formula & space group & theory & per-atom electron population of the occupied Rb(4p) states & centre of gravity of the occupied Rb 4p states with respect to the top of the valence band [eV] & per-atom electron population of the occupied Ag(4d) states & centre of gravity of the occupied Ag 4d states with respect to the top of the valence band [eV] & per-atom electron population of the occupied Dy(5d) states & per-atom electron population of the occupied Te(5s) states \\
\hline
orthorhombic RbDy$_2$Ag$_3$Te$_5$ (rubidium dysprosium silver telluride) & #63 & r2SCAN+rVV10 & 6.0 & -11.54 & 9.9 & -4.47 & 2.0 & 1.8 \\